| compound | symmetry | theory | mean free path of electrons at 300 K in r2SCAN [nm] |
|---|---|---|---|
| K2PtC6Sb2 | P-3m1 | phonons alone in r²SCAN, at 300 K | 12.5 |